At the G0W0 from r2SCAN level, CaTb₂Se₄ (space group Pnma) (remark: 4f levels left out) shows a calculated G₀W₀ quasiparticle band gap of 2.56 eV.
At the r2SCANh level, La3AgGeS7 (space group P63) shows a volume of 23.3 Å³/atom.
At the DFT-r2SCAN level, interstitial C in Ti4Ta2C5 (space group C2/m) shows a binding energy for single-C insertion of 1.09 eV, a ΔV_rel(C_i) of -0.5 Å3 and a change in total magnetization of the cell upon insertion of one C atom of 0.00 μ_B.
According to DFT-r2SCAN, La₇Ga₁₆HfO₃₆ (space group P1) (remark: the magnetic order is undecided) has a magnetic moment of 0.02 μB/atom.
According to r2SCAN+rVV10, the (21-1) facet of Co₄Pt (space group P2₁/m) has a WF of 4.95 eV.
At the DFT-r2SCAN level, the (151) facet of NbIr₅ (space group Cmmm) shows a WF of 4.98 eV.
At the r2SCAN+rVV10 level, CuPtAsSe₂ (space group Cmc2₁) shows a formation energy from the elements of -0.41 eV per atom.
According to DFT-r2SCAN, Zr₇Ta₈MoC₁₆ (space group P-1) has a calculated energy gap of 0.00 eV.
According to DFT-r2SCAN, Heᵢ in Ca₂Ni₂H₅ (space group P4/mmm) has a binding energy for single-He insertion of -2.03 eV, a ΔV_rel(He_i) of 9.2 Å3 and a change in total magnetization of the cell upon insertion of one He atom of 0.00 μ_B.
At the DFT-r2SCAN level, Ca₄Sn₄O₁₁ (space group P1) shows a magnetic moment of 0.00 μB/atom.
According to DFT-r2SCAN, the (110) facet of tetragonal MnV₂O₄ (space group I4₁/amd) has a γ_surf of 1.41 J m⁻².
According to DFT-r2SCAN, BaIrO2 (space group Cmcm) has a mass density of 8.69 g/cm³, a formation energy with respect to competing phases of 112 meV per atom, an E_coh of 5.47 eV per atom and an electronic density of states at the Fermi level N(E_F) of 0.23 per eV per atom.
According to DFT-r2SCAN, Hf₃AuC₂ (space group P6₃/mmc) has a calculated energy gap of 0.00 eV.
According to DFT-r2SCAN, the (010) facet of V₅SiC₂ (space group Immm) has a γ_surf of 2.90 J m⁻².
According to DFT-r2SCAN, the (10-11) facet of AlB2-type ScB₂ has a r2SCAN-calculated energy of nondissociative adsorption of CH₄ of -0.15 eV.
According to r2SCAN+U, scaled to measurement, KCdAsO₄ (space group Pnma) has a Mn²⁺ emission energy (r2SCAN+U) of 1.95 eV.
According to DFT-r2SCAN, neutral Va_O in Ca₃In₂O₆ (space group Pmc2₁) (oxygen chemical potential at its upper limit) has an energy of formation of 4.48 eV.
At the G0W0 from r2SCAN level, Bi₂Si₂O₇ (space group C2/m) (start: r²SCAN) shows a lowest direct QP gap from one-shot GW starting from r2SCAN of 4.32 eV and a ΔE_g (direct minus fundamental, G0W0 from r²SCAN) of 0.06 eV.
According to DFT-r2SCAN, Ca₂CoIrO₆ (space group P2₁/c) has a surface oxygen vacancy formation energy of 1.47 eV.
At the DFT-r2SCAN level, Na₅Np₃O₁₂ (space group P-62m) shows an elongation of the crystal's equilibrium form of 2.25, a flatness of the crystal's equilibrium form of 1, a percentage of total facet area from the dominant form in the equilibrium morphology of 50 %, a weighted surface energy of the Wulff shape of 0.45 J m⁻², a formation energy E_f of 5 nm NPs of -2.570 eV per atom and a sphericity Ψ of the equilibrium particle shape of 0.87.
At the r2SCAN+rVV10 level, Y₆Co₂In (space group Immm) shows a volume of 25.5 Å³/atom.
At the RPBE level, the (0001) facet of Co₃Ni (space group P6₃/mmc) (remark: on (0001), O next to Co, H to Co and Ni) shows a dissociative adsorption barrier of gas-phase H₂O (RPBE) of 0.89 eV, an E_TS for H₂O dissociation in RPBE of 0.888 eV and an E_ads(dissociated H₂O, adjacent fragments, RPBE) of -0.19 eV.
According to r2SCAN+rVV10, Bi₄Sb₃Te (space group P-3m1) has a magnetic moment of 0.00 μB/atom.
According to DFT-HSE06, LuCuS₂ (space group P3m1) has a calculated energy gap of 2.55 eV.
According to DFT-r2SCAN, neutral Va_O in La₂NiSnO₆ (space group P2₁/c) has a total magnetic moment difference (cell with one vacancy minus perfect cell) of 0.00 μ_B.
According to DFT-r2SCAN, La₃Mg₄Si₄ (space group Immm) has an average formation energy E_f for a vacancy set of 0.63 eV.
According to DFT-r2SCAN, the (0001) facet of TiWNi₆ (space group P-6m2) (remark: on the WNi3 side of (0001), next to Ni and W) has a r2SCAN energy of H₂S fragments coadsorbed on neighboring sites of -2.02 eV.
According to DFT-r2SCAN, Er₂Rh₃Ge (space group R-3m) (remark: 4f moments left out) has a magnetic moment of 0.00 μB/atom.
At the HSE06, as a correction to r2SCAN+U+rVV10 level, the (100) surface of Ca3Mn2O7 (space group Cmc21) shows an ionization energy (HSE06) of 5.06 eV and a depth of the HSE06 conduction band edge below the vacuum level at the most stable surface of 2.35 eV.
At the r2SCAN+rVV10 level, CoNb4Te4 (space group Pbam) shows a magnetic moment of 0.00 μB/atom.
At the DFT-r2SCAN level, Ba₄AgAuO₆ (space group Cmcm) shows a mass density of 7.17 g/cm³, a formation energy with respect to competing phases of -19 meV per atom and an E_coh of 4.72 eV per atom.
At the r2SCAN+U level, Ca₃PbFe₁₂Ti₁₆O₄₈ (space group R3) shows a formation energy from the elements of -2.72 eV per atom.